Formula  Space group  Functional  Result
ordered Ba$_{0.5}$Ca$_{0.5}$Te  P4/mmm, No. 123  r²SCAN+D3(BJ)  maximum zone-centre vibrational frequency of the computational cell 138.9 cm^-1
BaPbBr$_{4}$  P$\bar{1}$, No. 2  rVV10  maximum zone-centre vibrational frequency of the computational cell 139.2 cm^-1
In$_{4}$Ga$_{2}$AlAsSb$_{6}$  Cm, No. 8  r2SCAN  maximum zone-centre vibrational frequency of the computational cell 308.5 cm^-1; ΔE$_{mix}$ vs. Imm2 Ga$_{6}$AlAsSb$_{6}$ and Imm2 In$_{6}$AlAsSb$_{6}$ 6.666 meV atom⁻¹
ordered In$_{0.5}$Al$_{0.25}$Ga$_{0.25}$P$_{0.75}$As$_{0.25}$  Cm, No. 8  LDA  maximum zone-centre vibrational frequency of the computational cell 404.5 cm^-1; ΔE$_{mix}$ vs. Cmm2 In$_{2}$Ga$_{2}$P$_{3}$As and Cmm2 In$_{2}$Al$_{2}$P$_{3}$As 0.966 meV atom⁻¹